Formula & System & Theory & Remark & Result \\
\hline
formation of Mo(NH$_2$)Cl$_2$* and HCl* from Mo(HCl)(NH$_2$)Cl$_2$* on the Mo/N-terminated (001) facet of β-phase Mo$_2$N & - & harmonic transition-state theory on RPBE//rev-vdW-DF2 & the barrier may be far too high, as the path may not begin at the reactant's lowest pose; further bonds break past the saddle & log10(k$_f$/s⁻¹) at 200 °C 6.6; log10(k$_f$/s⁻¹) at 300 °C 7.7; log10(k$_f$/s⁻¹) at 400 °C 8.4; lg(k$_{rev}$/s⁻¹) at 300 °C, site-normalised, unit coverages 8.5 \\
the reaction cyclo[CCCH2CCCHCHCH]* → CH2CCCHCHCHCC* on Al/Ir-terminated IrAl(110) & - & harmonic transition-state theory on RPBE//rev-vdW-DF2 & the barrier may be too low, as DFT didn't follow the whole path & log10(k$_f$/s⁻¹) at 200 °C 2.9; log10(k$_f$/s⁻¹) at 300 °C 4.8; log10(k$_f$/s⁻¹) at 400 °C 6.2; common logarithm of the rate constant of the back reaction in s⁻¹ at 300 °C 4.1 \\
the reaction CH2CF2* → CHCF2* + H* on Ir(111) & - & harmonic transition-state theory on r2SCAN+rVV10//rev-vdW-DF2 & the same calculation in rev-vdW-DF2 missed its lab check on barriers & log10(k$_f$/s⁻¹) at 200 °C 11.1; log10(k$_f$/s⁻¹) at 300 °C 11.4; log10(k$_f$/s⁻¹) at 400 °C 11.6; lg(k$_{rev}$/s⁻¹) at 300 °C, site-normalised, unit coverages 8.6; log10 of the reactive sticking probability at 300 °C 0.0 \\
formation of Al(CH$_3$CH(CH$_2$)CH$_3$)* and F* from Al(CH$_3$CH(CH$_2$)CH$_3$)F* on the Al-terminated (100) facet of RuAl & - & harmonic transition-state theory on RPBE//rev-vdW-DF2 & - & log10(k$_f$/s⁻¹) at 200 °C 4.3; log10(k$_f$/s⁻¹) at 300 °C 5.9; log10(k$_f$/s⁻¹) at 400 °C 7.0; lg(k$_{rev}$/s⁻¹) at 300 °C, site-normalised, unit coverages 10.0 \\
CCHCHCHCHC* fragmentation step giving CHCHCHC* + CHC* on an Mo(110) slab & - & harmonic transition-state theory on r2SCAN+rVV10//rev-vdW-DF2 & the same calculation in rev-vdW-DF2 missed its lab check on barriers & log10(k$_f$/s⁻¹) at 200 °C 8.6; log10(k$_f$/s⁻¹) at 300 °C 9.4; log10(k$_f$/s⁻¹) at 400 °C 10.0; lg(k$_{rev}$/s⁻¹) at 300 °C, site-normalised, unit coverages -0.4 \\
the reaction RhCp(CO)2* + H* → Rh(CO)2* + CpH* on Rh(111) precovered with 5.1 H per nm² & 1.57 nm² cell & harmonic transition-state theory on r2SCAN+rVV10//rev-vdW-DF2 & the same calculation in rev-vdW-DF2 missed its lab check on clean surfaces' barriers; only an estimate, as no saddle converged; the slab's lower magnetic state isn't used; may be too fast, as any rise to the separated fragments isn't counted & log10 of the forward rate constant in s⁻¹ at 200 °C, per site at unit coverages -4.9; log10 of the forward rate constant in s⁻¹ at 300 °C, per site at unit coverages -1.8; log10 of the forward rate constant in s⁻¹ at 400 °C, per site at unit coverages 0.4 \\
reaction TaI$_5$* + Si* → TaI$_4$* + SiI* on Si-terminated TaSi$_2$(10-12) & - & harmonic transition-state theory on optB88-vdW//rev-vdW-DF2 & the same calculation in rev-vdW-DF2 missed its lab check on barriers; a lower path, on which other bonds change too, may exist; the barrier may be far too high, as the path may not begin at the reactant's lowest pose & log10 of the forward rate constant in s⁻¹ at 200 °C, per site at unit coverages 3.2; log10 of the forward rate constant in s⁻¹ at 300 °C, per site at unit coverages 4.9; log10 of the forward rate constant in s⁻¹ at 400 °C, per site at unit coverages 6.1; lg(k$_{rev}$/s⁻¹) at 300 °C, site-normalised, unit coverages -3.7 \\
reaction RuCp2* + O* → Ru(cyclo[CCHCHCHCH])(Cp)* + OH* on Ru(10-15) & - & harmonic transition-state theory on optB88-vdW//rev-vdW-DF2 & the same calculation in rev-vdW-DF2 missed its lab check on barriers; a lower minimum lies just before the saddle & log10 of the forward rate constant in s⁻¹ at 200 °C, per site at unit coverages 1.9; log10 of the forward rate constant in s⁻¹ at 300 °C, per site at unit coverages 3.8; log10 of the forward rate constant in s⁻¹ at 400 °C, per site at unit coverages 5.2 \\
CHOH* → COH* + H* on Co/Si-terminated CoSi(100) & - & harmonic transition-state theory on rev-vdW-DF2 & this method missed its lab check on barriers & log10(k$_f$/s⁻¹) at 200 °C 6.4; log10(k$_f$/s⁻¹) at 300 °C 7.6; log10(k$_f$/s⁻¹) at 400 °C 8.4; lg(k$_{rev}$/s⁻¹) at 300 °C, site-normalised, unit coverages 10.9 \\
reaction Ni(iPr-amd)* + H* → Ni* + HiPr-amd* on Si-terminated NiSi2(111) & HiPr-amd: N,N'-diisopropylacetamidine, iPr-amd: N,N'-diisopropylacetamidinate & harmonic transition-state theory on r2SCAN+rVV10//rev-vdW-DF2 & the same calculation in rev-vdW-DF2 missed its lab check on barriers; a much lower path may exist & log10 of the forward rate constant in s⁻¹ at 200 °C, per site at unit coverages -4.9; log10 of the forward rate constant in s⁻¹ at 300 °C, per site at unit coverages -1.8; log10 of the forward rate constant in s⁻¹ at 400 °C, per site at unit coverages 0.4; lg(k$_{rev}$/s⁻¹) at 300 °C, site-normalised, unit coverages 6.2 \\
the reaction C2H6* → 2 CH3* on Si-terminated ZrSi2(021) (axes c < a < b) & - & harmonic transition-state theory on optB88-vdW//rev-vdW-DF2 & the same calculation in rev-vdW-DF2 missed its lab check on barriers & log10(k$_f$/s⁻¹) at 200 °C -9.8; log10(k$_f$/s⁻¹) at 300 °C -5.9; log10(k$_f$/s⁻¹) at 400 °C -3.2; lg(k$_{rev}$/s⁻¹) at 300 °C, site-normalised, unit coverages -14.8; log10 of the reactive sticking probability at 300 °C -17.6 \\
reaction Si2Cl6* → 2 SiCl3* on Ni-terminated δ-Ni2Si(100) (axes b < a < c) & - & harmonic transition-state theory on rev-vdW-DF2 & this method missed its lab check on barriers; only an estimate, as no saddle converged & log10(k$_f$/s⁻¹) at 200 °C 9.7; log10(k$_f$/s⁻¹) at 300 °C 10.3; log10(k$_f$/s⁻¹) at 400 °C 10.7; lg(k$_{rev}$/s⁻¹) at 300 °C, site-normalised, unit coverages -8.2; log10 of the reactive sticking probability at 300 °C 0.0 \\
reaction SiBr* → Br* + Si* on Si-terminated hexagonal MoSi2(10-11) & - & harmonic transition-state theory on RPBE//rev-vdW-DF2 & - & log10(k$_f$/s⁻¹) at 200 °C 5.7; log10(k$_f$/s⁻¹) at 300 °C 6.9; log10(k$_f$/s⁻¹) at 400 °C 7.7 \\
CH$_2$CC(C)CHCHC(a) → CH$_2$CCCHCHC(a) + C(a), NiSi(111), Ni/Si termination & - & harmonic transition-state theory on optB88-vdW//rev-vdW-DF2 & the same calculation in rev-vdW-DF2 missed its lab check on barriers & log10(k$_f$/s⁻¹) at 200 °C -3.6; log10(k$_f$/s⁻¹) at 300 °C -0.8; log10(k$_f$/s⁻¹) at 400 °C 1.2 \\
bond scission of adsorbed CH$_3$CCH$_2$ that gives CH$_3$CCH* and H* on tungsten (110) & - & harmonic transition-state theory on RPBE//rev-vdW-DF2 & the saddle is mainly another motion than the bond's breaking & log10(k$_f$/s⁻¹) at 200 °C 12.9; log10(k$_f$/s⁻¹) at 300 °C 13.0; log10(k$_f$/s⁻¹) at 400 °C 13.0; lg(k$_{rev}$/s⁻¹) at 300 °C, site-normalised, unit coverages -0.3 \\
reaction Ti(N(CH3)2)Cl* → TiCl* + N(CH3)2* on Al-terminated Al3Ti(110) & - & harmonic transition-state theory on rev-vdW-DF2 & this method missed its lab check on barriers; the program warned about an electronic state & log10(k$_f$/s⁻¹) at 200 °C 2.6; log10(k$_f$/s⁻¹) at 300 °C 4.3; log10(k$_f$/s⁻¹) at 400 °C 5.4; lg(k$_{rev}$/s⁻¹) at 300 °C, site-normalised, unit coverages 8.5 \\
surface reaction TiCl$_2$(a) → TiCl(a) + Cl(a) on the Si termination of TiSi(210) (unit cell axes b < c < a) & - & harmonic transition-state theory on r2SCAN+rVV10//rev-vdW-DF2 & the same calculation in rev-vdW-DF2 missed its lab check on barriers & log10(k$_f$/s⁻¹) at 200 °C 2.6; log10(k$_f$/s⁻¹) at 300 °C 4.4; log10(k$_f$/s⁻¹) at 400 °C 5.7; lg(k$_{rev}$/s⁻¹) at 300 °C, site-normalised, unit coverages 12.8 \\
SiF$_4$* → SiF$_3$* + F* on the Si-terminated Mo$_3$Si(110) surface & - & harmonic transition-state theory on r2SCAN+rVV10//rev-vdW-DF2 & the same calculation in rev-vdW-DF2 missed its lab check on barriers & log10(k$_f$/s⁻¹) at 200 °C 3.4; log10(k$_f$/s⁻¹) at 300 °C 4.8; log10(k$_f$/s⁻¹) at 400 °C 5.8; lg(k$_{rev}$/s⁻¹) at 300 °C, site-normalised, unit coverages 2.7; log10 of the reactive sticking probability at 300 °C -7.9 \\
cyclo[CH(SiI$_3$)CHCHCHCH]* -> (Cp)* + SiI$_3$* on Si-terminated CoSi$_2$(111) & - & harmonic transition-state theory on r2SCAN+rVV10//rev-vdW-DF2 & the same calculation in rev-vdW-DF2 missed its lab check on barriers & log10(k$_f$/s⁻¹) at 200 °C 1.5; log10(k$_f$/s⁻¹) at 300 °C 3.8; log10(k$_f$/s⁻¹) at 400 °C 5.4; lg(k$_{rev}$/s⁻¹) at 300 °C, site-normalised, unit coverages -5.9; log10 of the reactive sticking probability at 300 °C -5.0 \\
SiH$_3$(a) → SiH$_2$(a) + H(a) on the Si-terminated (111) face of TiSi$_2$, Strukturbericht C54 & - & harmonic transition-state theory on r2SCAN+rVV10//rev-vdW-DF2 & the same calculation in rev-vdW-DF2 missed its lab check on barriers & log10(k$_f$/s⁻¹) at 200 °C 10.4; log10(k$_f$/s⁻¹) at 300 °C 10.8; log10(k$_f$/s⁻¹) at 400 °C 11.1; lg(k$_{rev}$/s⁻¹) at 300 °C, site-normalised, unit coverages 8.6 \\
reaction Sc(C2H4)Cp2* → ScCp2* + C2H4* on Al/Sc-terminated Al3Sc(111) & - & harmonic transition-state theory on rev-vdW-DF2 & this method missed its lab check on barriers; an earlier saddle may be higher; no saddle was found on the path & log10(k$_f$/s⁻¹) at 200 °C 11.2; log10(k$_f$/s⁻¹) at 300 °C 11.6; log10(k$_f$/s⁻¹) at 400 °C 11.8; lg(k$_{rev}$/s⁻¹) at 300 °C, site-normalised, unit coverages 8.0 \\
Ti(CH$_3$)(NH$_2$)Cl$_3$* → Ti(CH$_3$)(NH)Cl$_3$* + H* on N/Ti-terminated TiN(100) & - & harmonic transition-state theory on optB88-vdW//rev-vdW-DF2 & the same calculation in rev-vdW-DF2 missed its lab check on barriers & log10(k$_f$/s⁻¹) at 200 °C -0.6; log10(k$_f$/s⁻¹) at 300 °C 1.7; log10(k$_f$/s⁻¹) at 400 °C 3.4; lg(k$_{rev}$/s⁻¹) at 300 °C, site-normalised, unit coverages 6.9 \\
reaction Ir(acac)(CO)2* + H* → Ir(CO)2* + Hacac* on Si-terminated IrSi(011) (axes b < a < c) & Hacac: acetylacetone (enol), acac: acetylacetonate & harmonic transition-state theory on r2SCAN+rVV10//rev-vdW-DF2 & the same calculation in rev-vdW-DF2 missed its lab check on barriers; only an estimate, as no saddle converged & log10 of the forward rate constant in s⁻¹ at 200 °C, per site at unit coverages -1.6; log10 of the forward rate constant in s⁻¹ at 300 °C, per site at unit coverages 1.1; log10 of the forward rate constant in s⁻¹ at 400 °C, per site at unit coverages 3.0; lg(k$_{rev}$/s⁻¹) at 300 °C, site-normalised, unit coverages -4.7 \\
surface reaction HfCl$_4$(a) → HfCl$_3$(a) + Cl(a) on the Si termination of HfSi(210) (unit cell axes b < c < a) & - & harmonic transition-state theory on rev-vdW-DF2 & this method missed its lab check on barriers & log10(k$_f$/s⁻¹) at 200 °C 8.4; log10(k$_f$/s⁻¹) at 300 °C 9.2; log10(k$_f$/s⁻¹) at 400 °C 9.7; lg(k$_{rev}$/s⁻¹) at 300 °C, site-normalised, unit coverages 8.9; log10 of the reactive sticking probability at 300 °C 0.0 \\